Calculated properties

Q: What does r²SCAN on r²SCAN+rVV10 geometries give for a Cl atom (in Cl2Si; bonded to Si) of reacted SiH2Cl2 (split into Cl2Si (on Ir) and 2 × H (on Ir)) on pristine iridium (111) substrate (adsorbate coverage of 0.98 per nm²) (remark: other products may be lower)?
A: The Bader effective charge of chlorine in the ground state is -0.73 e, the Cl Bader charge (core-hole state, incl. hole charge) is -0.05 e and the extra electrons in the adsorbate's Bader volumes with the core hole relative to the ground state (overestimate of charge transfer) is 0.78.

Q: What does r²SCAN on r²SCAN+rVV10 geometries give for a Cl atom (bonded to Al; accepting 2 H bonds from O; one of 2 alike) of intact adsorbed AlMeCl2 on hydroxyl-covered (0001) face of alpha-Al2O3 bearing 15.3 bridged OH groups per square nanometre (adsorbate coverage of 0.73 per nm²)?
A: The Bader effective charge of chlorine in the ground state is -0.81 e, the Cl Bader charge (core-hole state, incl. hole charge) is 0.01 e, the extra electrons in the adsorbate's Bader volumes with the core hole relative to the ground state (overestimate of charge transfer) is 0.11 and the initial-state Cl 2p3/2 CLS range over like atoms (max − min) is 0.13 eV.

Q: What does r²SCAN on r²SCAN+rVV10 geometries give for a Cl atom (bonded to Si, and to Hf of the surface; Cl-Si 2.14 Å, Cl-surface Hf 2.99 Å) of intact adsorbed Si(nPr)Cl3 on hydroxylated monoclinic HfO2(-111), with 2.3 terminal OH and 2.3 bridging OH per nm² (coverage 0.76 per nm²) (remark: at best metastable, as a reacted form is lower)?
A: The Bader effective charge of chlorine in the ground state is -0.74 e, the Cl Bader charge (core-hole state, incl. hole charge) is -0.02 e and the extra electrons in the adsorbate's Bader volumes with the core hole relative to the ground state (overestimate of charge transfer) is 0.14.

Task: estimate the r²SCAN on r²SCAN+rVV10 geometries result for a Cl atom (in ClH2Si; bonded to Si, and to Ni of the surface) of reacted SiH2Cl2 (split into ClH2Si (on Ni and Si) and Cl (on Si)) on NiSi(010) (clean surface, Pnma indexing, b = shortest axis) (adsorbate coverage of 0.89 per nm²) (remark: the thin slab distorts; the surface is metastable, as it has a lower form; other products may be lower).
Answer: Bader effective charge of chlorine in the ground state -0.72 e, Cl Bader charge (core-hole state, incl. hole charge) -0.07 e and extra electrons in the adsorbate's Bader volumes with the core hole relative to the ground state (overestimate of charge transfer) 0.65